Crystal	System	Functional	Remark	Result
a-In-Zn-O (cation ratio In:Zn = 1:3)	Zn atom (neighbours O at 1.92, 1.95 and 1.99 Å; H at 1.61 Å; nearest metal Zn at 2.50 Å; 1.61 Å from the defect) at an O vacancy holding one H (charge +1; as H on metal; the missing O was bonded to 1 In and 3 Zn; nearest metals Zn at 1.7 Å, In at 2.1 Å, Zn at 2.2 Å, Zn at 2.5 Å and Zn at 3.1 Å)	HSE06 ΔSCF on r2SCAN geometries	not checked against measurements; a learned potential made the glass; without the cell's charged background, about 0.2 eV higher per unit of positive charge	core-level Zn 2p binding-energy shift (relative to its element's mean in the defect-free film) 0.25 eV
magnesium- and silicon-codoped wurtzite Al0.75Sc0.25N, with 8.33% and 8.33% of cation sites occupied, respectively	stress-free, one quasi-random Al28Sc12Si4Mg4N48 cell	PBEsol	-	static permittivity perpendicular to c (at fixed strain) 9.81; static permittivity along c (at fixed strain) 13.50